DFT results

| Crystal | Space group | Case | Functional | Calculated smallest direct gap [eV] | measured |
|---|---|---|---|---|---|
| corundum-type indium oxide | - | -4.5% uniaxial strain along [1-100] | BLYP | 1.212 | unstrained In2O3 (Ia-3): optical gap = 3.7 eV |
| Ca₂Sr₂SiGe | P4̄m2, no. 115 | at 4.5 GPa | DFT (LDA) | 0.385 | - |